ωB97M-V/SMD//B3LYP-D4 with no outer waters gives aqueous [Pt(CH3N5)(OH)4(H2O)] (octahedral, singlet, ligand bound by 1 ring N, protonated at ring N; ligand, in any protonation state: 5-aminotetrazolate) an intrinsic atomic orbital (IAO) charge of the Pt atom of 1.70 e, an intrinsic atomic orbital charge on the 5-aminotetrazolate ligand of 0.25 e, a mean IAO partial charge on the OH ligands of -0.54 e, an intrinsic atomic orbital (IAO) charge of the aqua ligand of 0.20 e and an IAO partial charge of the most positively charged hydrogen atom of 0.446 e.